monoclinic Mg2Zn2OTe3 (Cm, #8) | r2SCAN | mean distance between the oxygen site and the 4 closest atoms 2.147 Å
Ca2Cu4SeO3 (Cm) | r2SCAN | mean distance between the oxygen site and the 4 closest atoms 2.191 Å
monoclinic ordered Mg0.25Zn0.75O (Pm, #6) | r2SCAN | mean distance between the oxygen site and the 4 closest atoms 1.973 Å
MgCu2SnOSe3 (Cm) | r2SCAN | mean distance between the oxygen site and the 4 closest atoms 2.056 Å